DFT results

Si_Hf–Si_Hf in monoclinic hafnia in #14 (charge -1, spin 1/2, about C1 symmetry, nucleus: Si with 4 O at 1.66 to 1.72 Å, part of the defect, 3.97 Å from the atom with the most spin) was studied in PBEsol on HSE06 geometries (remark: this charge is never the stable one; the isotropic part lacks core polarization), where its isotropic hyperfine constant a(²⁹Si) equals -7.60 MHz and its ²⁹Si anisotropic hyperfine parameter b (with A∥ = a + 2b) equals 0.31 MHz.
Within PBE0-D3(BJ)//ωB97X-D3(BJ), the gas-phase dissociative ionization e⁻ + Ti(SiMe3)(OMe)3 → Ti(OMe)3 + SiMe3⁺ + 2 e⁻ (remark: not checked against measurements) is found to have a thermochemical threshold at 0 K of 8.19 eV.
Within r2SCAN-D4//ωB97X-D3(BJ), the product complex of the gas-phase ligand exchange AlH(C2H5)2 + AlH3 → AlH2(C2H5) + AlH2(C2H5) (S = 0) (remark: not checked against measurements) is found to have a relative enthalpy at 298 K (vs. separated reactants) of -158.6 kJ mol⁻¹.
(111) cleavage through a layer of substitutional In on Rh sites in rhodium metal (Rh) in #225 (Γ_In = 4.0 nm⁻² (1 per 4 primitive 2D cells), cell charge q = 0, cleaved between atomic planes spaced by 2.19 Å) was studied in PBEsol on rescaled r2SCAN geometries (remark: not checked against measurements; may be of another magnetic state), where its change in the work of rigid separation from the pure host value, per indium atom equals -0.90 eV, its ideal cleavage strength (rigid separation, estimated at the opening where the r2SCAN stress peaks) equals 33.2 GPa and its relative change in peak traction compared with the pure crystal, estimated at the r2SCAN peak opening equals -12.4 %.
Within r2SCAN+rVV10, an isolated Fe adatom on fully H-terminated diamond(111), one H per top C atom (remark: this method missed its lab check on metal adatoms) is found to have an adatom adsorption energy, E_ads = E(slab+atom) − E(slab) − E(atom) of -0.297 eV.
Within r2SCAN, a Ge dangling bond (backed by three Ge) with added NH2 near the interface of GeO2 on Ge(001) (0.8 Å into the Ge from interface 1) (remark: one site in one model; shallow levels aren't counted; a lower structure may be missing) is found to have a charge state of lowest formation energy over the whole Ge band gap of 0.00 e.
An O atom (bonded to 1 In and 2 Ga at 1.86 to 2.11 Å) in amorphous In-Ga mixed oxide with a molar In-to-Ga ratio of 1:1 (quenched structure 6, no defects) was studied in HSE06 on r2SCAN geometries (remark: such values missed their lab check; a learned potential made the glass), where its C_Q (e²qQ/h) of ¹⁷O equals 2.69 MHz.
A Zn atom (neighbours O at 1.93, 1.98, 2.02 and 2.40 Å; nearest metal Zn at 2.98 Å; 2.41 Å from the defect) at interstitial H (charge +1; as a hydroxyl; nearest metals Zn at 2.3 Å, Zn at 2.4 Å, Zn at 2.5 Å, Zn at 2.6 Å and Zn at 3.1 Å) in amorphous In-Zn mixed oxide with a molar In-to-Zn ratio of 1:5 was studied in HSE06 on r2SCAN geometries (remark: such values missed their lab check; a learned potential made the glass), where its ⁶⁷Zn quadrupole coupling C_Q (eQV_zz/h) equals 32.2 MHz and its quadrupolar asymmetry equals 0.67.
Within r2SCAN+rVV10, the reaction N-H* + WF6 → N-WF5* + HF (first ligand exchange) on NH2/NH-terminated β-Si3N4(10-10) (4.5 and 4.5 nm⁻², respectively) (simulation cell of area 1.32 nm²) (remark: other bonds change too) is found to have a TS bond length of the new W-N bond of 1.87 Å, a TS bond length of the scissile N-H bond of 1.23 Å, a TS bond length of the scissile W-F bond of 2.38 Å and a TS imaginary frequency (lower bound) of 736 1/cm.
Within r2SCAN+rVV10, the reaction Al-O + H2 → Al-H + H-O of one molecule with one Al-O bond in amorphous HfAl2O5 (at one 1.79 Å bond picked as typical, with the attacked Al bonded to 4 O, and the leaving O to 1 Al and 2 Hf at angles of 120° and 128° to the bond, before the molecule comes) (remark: a learned potential made the glass) is found to have a net atomic charge on the attacked Al (Bader) of 2.49 e and a QTAIM charge of the leaving O atom of -1.43 e.
An O atom (bonded to 1 Ga and 3 Zn; 3.98 Å from the defect) at an O vacancy (charge 0; the missing O was bonded to 1 Ga and 2 Zn; nearest metals Ga at 1.5 Å, Zn at 1.8 Å, Zn at 2.1 Å, Ga at 2.8 Å and Ga at 3.3 Å) in amorphous Ga-Zn oxide (Ga:Zn = 1:1) was studied in r2SCAN (remark: such values missed their lab check; a learned potential made the glass), where its C_Q (e²qQ/h) of ¹⁷O equals 2.29 MHz and its quadrupolar asymmetry equals 0.60.
Within RPBE on r2SCAN+rVV10 geometries, a shorted MFM stack of CoAl(110)/o-Hf0.5Zr0.5O2(001) (Pca21)/CoAl(110) (8 cation layers thick, ordered alloy, CsCl-type CoAl strained to match the film, abrupt interfaces, single domain, polarization relative to cubic fluorite) (remark: not checked against measurements; the electrode is strained by up to 6.9%; sensitive to spin) is found to have an Ez in the film (+z along the out-of-plane polarization) of 6.4 MV/cm.
A freestanding nanowire (growth direction [110], diameter 0.64 nm) of Mo3Al in #223 (modeled as a periodic Al4Mo11 cell of 15 atoms) was studied in PBEsol on rescaled r2SCAN geometries (remark: not checked against measurements), where its formation energy per atom relative to the bulk compound at 0 K (chemical potential of excess atoms taken from aluminum metal) equals 1.769 eV per atom and its E_excess/A_nominal at 0 K (surplus atoms vs. metallic Al) equals 3.04 J m-2.
Within PBE0-D3(BJ)/SMD//B3LYP-D4, the aqueous Ge(OH)3-OGe(OH)3 + H3PO4 reaction (Ge–O cleavage, GeO2 cluster model) (explicit solvation +1 H₂O, etchant 1 mol·L⁻¹, associative alternative to the lowest path located) (remark: this method missed its lab check) is found to have a free energy of activation ΔG_act (25 °C, max. rise from reactants or any prior minimum) of 46.9 kJ mol⁻¹.
Within DD-PBE0 + transition-state theory with r2SCAN prefactors, interstitial H in amorphous In-Zn oxide (In:Zn = 2:1) (mean over samples) (remark: a learned potential made the glass; the activation energy is too high, to judge by measurements) is found to have a log₁₀(D / cm² s⁻¹) at 100 °C for EF = E_CBM, including trapping at q = -1 of -18.2, a log₁₀(D / cm² s⁻¹) at 200 °C for EF = E_CBM, including trapping at q = -1 of -14.6 and a log₁₀(D / cm² s⁻¹) at 300 °C for EF = E_CBM, including trapping at q = -1 of -12.3.
Within RPBE, diffusion of Ga along the coincidence interface between Cu(111) and N-terminated TiN(111) (near-coincidence 4:3 cell, rotated through 30°, TiN layer under -2.4% and -2.4% in-plane strain) (remark: the same calculation in r2SCAN missed its lab check; an idealized interface) is found to have a segregation energy from the energetically most favorable site in bulk copper (negative if exothermic) of 0.00 eV.
Potassium diffusion via vacancies in trimolybdenum silicide (Mo3Si) in #223 (on the Mo sublattice, in a pair with one Mo vacancy) was studied in RPBE on r2SCAN geometries (remark: not checked against measurements), where its Eb(solute–vacancy), with Eb > 0 for attraction equals 2.33 eV.
Within PBEsol, volume diffusion of Cl in fcc Au (remark: the same calculation in r2SCAN missed its lab check) is found to have a substitutional chlorine energy relative to the most stable chlorine state there of 0.00 eV and a substitutional chlorine–gold vacancy pair energy relative to the most stable chlorine state there of 0.00 eV.
Within r2SCAN, a Ga atom (neighbours O at 1.86, 1.91, 1.91 and 1.92 Å; nearest metal Ga at 2.82 Å; 1.78 Å from the defect) at an O vacancy with one H 2.9 Å away (charge 0; as H on metal; the missing O was bonded to 3 Ga; the metals nearest to the vacant site are Ga at 1.4 Å, Ga at 1.8 Å, Ga at 2.6 Å, Ga at 3.4 Å and Ga at 3.5 Å) in amorphous-phase Ga2O3 (remark: not checked against measurements; a learned potential made the glass; this method's Ga and In couplings were 30 to 70% too small in two measured radicals; the isotropic part lacks core polarization; this form is never the stable one in HSE06) is found to have an a_iso for ⁶⁹Ga of 340 MHz, a ⁶⁹Ga principal hyperfine coupling (smallest in magnitude) of 308 MHz, a ⁶⁹Ga hyperfine principal value (intermediate in magnitude) of 317 MHz and a gallium-69 principal hyperfine parameter A of largest magnitude of 396 MHz.
a free-standing (110) film of 6 cation layers cut from tetragonal (P42/nmc) ZrO2 (indexed on a 3.6 × 3.6 × 5.2 Å cell, with 2 HF taken up on each face per 26 Å² cell) was studied in r2SCAN+rVV10 (remark: not checked against measurements; the bare film is only metastable; it may have no barrier to the lower form; sensitive to the arrangement of H; only metastable), where its ionization potential change ΔI compared with the bare slab (bulk valence band top to vacuum level, both faces averaged) equals -0.51 eV.
N_B–Va_B in h-boron nitride in #194 (at the measured lattice, charge -2, spin 1/2, about C1 symmetry, nucleus: B with 3 N at 1.43 to 1.47 Å, 2.46 Å from the atom with the most spin) was studied in HSE06 (remark: in a test radical the isotropic part was over 25% off the all-electron value), where its boron-11 hyperfine tensor eigenvalue closest to zero equals -0.66 MHz, its middle ¹¹B hyperfine tensor eigenvalue (ordered by magnitude) equals -2.39 MHz, its boron-11 HFC principal value (largest in magnitude) equals -2.91 MHz and its core spin-polarisation contribution to the ¹¹B Fermi contact term equals 0.07 MHz.
Within HSE06, a V_O+2H defect near the interface of Al2O3 on GaAs(001) with an Ga-terminated surface (0.1 Å into the amorphous Al2O3 from interface 1, the upper cation-terminated (001) face of GaAs against Al2O3) (remark: one site in one model; this method missed its lab check) is found to have an isotropic part of the 69Ga hyperfine tensor at the atom with the largest spin, charge state -1 of 2713.9 MHz.
The reaction P-O + CH3OH → P-OCH3 + H-O of one molecule with one P-O bond in BPSG with an atomic ratio B:P:Si = 3:2:14 (modeled as Si28B6P4O75) (product of attack on P bonded to 4 O at one representative 1.57 Å bond, leaving O bonded to 1 P and 1 Si, 123° bond angle at that O) was studied in r2SCAN+rVV10 (remark: the glass is a bond-switching model), where its leaving-group distance d(P–O_lg) at the attacked P equals 3.14 Å, its distance between the attacked P and the O of the molecule equals 1.56 Å, its O–H distance (O from the molecule, H the transferred atom) equals 2.73 Å and its O(leaving)–H(transferred) distance equals 0.97 Å.
A Ga atom (bonded to 2 N at 1.95 to 1.98 Å and 1 Si at 2.44 Å; 2.3 Å from the defect's centre; 0.3 Å into the GaN from the interface at the Ga face (0001) of GaN) at an N vacancy (charge +1; 1.3 Å into the GaN from the interface at the Ga face (0001) of GaN) in a stack of SiO2 on the polar planes of GaN was studied in HSE06 ΔSCF (remark: atoms' shifts narrowly missed their lab check; one small model of the interface; atoms move off their sites), where its Ga 2p core-level shift (CLS) from the mean binding energy inside the GaN in the absence of the defect equals 0.86 eV.